Task: estimate the RPBE//PBE0-D3(BJ) result for the gas-phase reaction Al(N(CH3)2)2(MeCp) → Al(N(CH3)2)2 + MeCp (remark: not checked against measurements).
Answer: molar reaction enthalpy at 298 K 224.5 kJ/mol

Task: estimate the r2SCAN-D4//ωB97X-D3(BJ) result for the gas-phase reaction WCl5 + Si(OH)(OSiH3)3 → W(OH)Cl4 + SiCl(OSiH3)3 (second reactant: a molecular model of a lone silanol; surface modeled: silica) (remark: not checked against measurements; strong spin-orbit coupling is left out).
Answer: ΔH of reaction at 298 K -0.5 kJ/mol

Q: What does rev-vdW-DF2//PBE0-D3(BJ) give for the gas-phase reaction CoCl2 → CoCl + Cl?
A: The molar reaction enthalpy at 298 K is 403.6 kJ/mol.

Q: What does r2SCAN-D4//ωB97X-D3(BJ) give for the gas-phase abstraction pathway from YCl$_3$ + H to YCl$_2$ + HCl (remark: the same calculation in ωB97M-V missed its lab check on transition metals' reaction enthalpies)?
A: The ΔH of reaction at 298 K is 86.8 kJ/mol.